Computed values

r2SCAN+rVV10 gives Au$_{7}$Ge (space group Fm-3m, no. 225) a density of states within about 0.2 eV of the Fermi level of 0.259 states/eV per atom.